Compound & Space group & System & Theory & Remark & Result \\
\hline
beta-Si3N4 & P63/m & Hf on Si's site, neutral, averaged over directions & PBEsol (partly with r2SCAN force constants) + T-matrix and Boltzmann transport & the same calculation in r2SCAN missed its lab check; this method makes the pure crystal's conductivity far too high; a defect's relative effect may be much too large & defect concentration for a 10% reduction in lattice thermal conductivity at 300 K 1.6e+18 per cm³; defect concentration for a 50% reduction in lattice thermal conductivity at 300 K 3e+19 per cm³ \\
ZnInGaO4 & R3m & B on In's site, ordered model, neutral, B relaxed off the site, like an interstitial beside a vacancy, averaged over directions & PBEsol (partly with r2SCAN force constants) + T-matrix and Boltzmann transport & the same calculation in r2SCAN missed its lab check; the real, disordered material conducts heat much less well & defect concentration for a 10% reduction in lattice thermal conductivity at 300 K 1.8e+19 per cm³; defect concentration for a 50% reduction in lattice thermal conductivity at 300 K 3e+20 per cm³ \\
zinc-blende indium(III) arsenide & - & Hf dopant on an In site, charge +1, no free-carrier scattering & PBEsol (partly with r2SCAN force constants) + T-matrix and Boltzmann transport & the same calculation in r2SCAN missed its lab check on dopants that give free carriers; the defect's scattering is probably a little low; the host's gap nearly or wholly closes in this functional & defect concentration for a 10% reduction in lattice thermal conductivity at 300 K 1.2e+19 per cm³; defect concentration for a 50% reduction in lattice thermal conductivity at 300 K 1.9e+20 per cm³ \\
beta-Ga2O3 & C2/m & vacancy on O's site, fourfold O site, charge +2, no free-carrier scattering, averaged over directions & r2SCAN + T-matrix and Boltzmann transport & this method missed its lab check on dopants that give free carriers; the defect's scattering is probably a little low; a lower structure may have been missed; this charge state may not be the stable one & defect concentration for a 10% reduction in lattice thermal conductivity at 300 K 4.3e+19 per cm³; defect concentration for a 50% reduction in lattice thermal conductivity at 300 K 7e+20 per cm³ \\
wurtzite gallium(III) nitride & - & Ru dopant on a Ga site, charge +1, no free-carrier scattering, averaged over directions & r2SCAN + T-matrix and Boltzmann transport & this method missed its lab check on dopants that give free carriers; the defect's scattering is probably a little low & defect concentration for a 10% reduction in lattice thermal conductivity at 300 K 1e+19 per cm³; defect concentration for a 50% reduction in lattice thermal conductivity at 300 K 1.7e+20 per cm³ \\
magnesia & Fm$\bar{3}$m, No. 225 & B interstitial, charge +3, no free-carrier scattering & HSE06 (partly with r2SCAN force constants) + T-matrix and Boltzmann transport & the same calculation in r2SCAN missed its lab check on dopants that give free carriers; the defect's scattering is probably a little low & defect concentration for a 10% reduction in lattice thermal conductivity at 300 K 1.7e+19 per cm³; defect concentration for a 50% reduction in lattice thermal conductivity at 300 K 2.4e+20 per cm³ \\
m-hafnium dioxide & - & Mo dopant on a Hf site, charge +2, no free-carrier scattering, averaged over directions & PBEsol (partly with r2SCAN force constants) + T-matrix and Boltzmann transport & the same calculation in r2SCAN missed its lab check on dopants that give free carriers; the defect's scattering is probably a little low; the host's anharmonic force constants fit less well than usual & defect concentration for a 10% reduction in lattice thermal conductivity at 300 K 9.4e+19 per cm³ \\
cubic boron nitride & - & Cr dopant on a B site, charge +1, 2 unpaired electrons, no free-carrier scattering & HSE06 (partly with r2SCAN force constants) + T-matrix and Boltzmann transport & the same calculation in r2SCAN missed its lab check on dopants that give free carriers; the defect's scattering is probably a little low; leaves out scattering by the defect's spin or reorientation; from a small supercell, whose images affect the defect strongly & defect concentration for a 10% reduction in lattice thermal conductivity at 300 K 3.2e+18 per cm³; defect concentration for a 50% reduction in lattice thermal conductivity at 300 K 6.5e+19 per cm³ \\
AlSb & F-43m & P on Sb's site, neutral & HSE06 (partly with r2SCAN force constants) + T-matrix and Boltzmann transport & the same calculation in r2SCAN missed its lab check & defect concentration for a 10% reduction in lattice thermal conductivity at 300 K 4.4e+18 per cm³; defect concentration for a 50% reduction in lattice thermal conductivity at 300 K 8.9e+19 per cm³ \\
C & Fd-3m & interstitial Co, charge -1, no free-carrier scattering & r2SCAN + T-matrix and Boltzmann transport & this method missed its lab check on dopants that give free carriers & defect concentration for a 10% reduction in lattice thermal conductivity at 300 K 9.4e+17 per cm³; defect concentration for a 50% reduction in lattice thermal conductivity at 300 K 1.2e+19 per cm³ \\
diamond-cubic germanium & - & substitutional B dopant, charge -1, no free-carrier scattering & HSE06 (partly with r2SCAN force constants) + T-matrix and Boltzmann transport & the same calculation in r2SCAN missed its lab check on dopants that give free carriers; from a small supercell, whose images affect the defect strongly & defect concentration for a 10% reduction in lattice thermal conductivity at 300 K 3.4e+19 per cm³; defect concentration for a 50% reduction in lattice thermal conductivity at 300 K 6.5e+20 per cm³ \\
4H-carborundum & - & Cl dopant on a C site, 4H polytype, hexagonal (h) C site, charge +3, no free-carrier scattering, averaged over directions & r2SCAN + T-matrix and Boltzmann transport & this method missed its lab check on dopants that give free carriers; the defect's scattering is probably a little low & defect concentration for a 10% reduction in lattice thermal conductivity at 300 K 6.1e+18 per cm³; defect concentration for a 50% reduction in lattice thermal conductivity at 300 K 1.2e+20 per cm³ \\